First-principles data

Within HSE06 on r2SCAN geometries, an O atom (bonded to 2 Ga and 2 Zn at 1.85 to 2.23 Å) in amorphous InGaZnO4 with a low mass density of 5.24 g cm⁻³ (defect-free, melt-quenched sample 7) (remark: such values missed their lab check; a learned potential made the glass) is found to have a ¹⁷O quadrupolar coupling constant C_Q of 3.20 MHz.